Computed values

mTASK predicts that Mg3BeCd2Se6 (P1, #1) has a theoretical E_g of 3.92 eV.
GGA-PBEsol gives the (100) surface of ThCuAsO (P4/nmm) (5.9 Å film) a theoretical E_g of 0.00 eV.
r²SCAN predicts that IrRh2In4 (R-3m, #166) has a theoretical E_g of 0.00 eV.
SCAN gives TaAg3 (P4/mmm, #123) a theoretical E_g of 0.00 eV.
HSE12s gives a (110)-oriented ScAuAg surface (P4/mmm, #123) (5.0 Å film) a theoretical E_g of 0.00 eV.
HSE gives the (100) surface of PtPd6Au2 (C2/m) (12.5 Å film) a theoretical E_g of 0.00 eV.
HSE03 gives a (010)-oriented Pd5NiGeSi2 surface (Amm2, #38) (22.5 Å film) a theoretical E_g of 0.00 eV.
HISS gives the (010) surface of Ni6GaAl5 (Cmmm) (18.3 Å film) a theoretical E_g of 0.00 eV.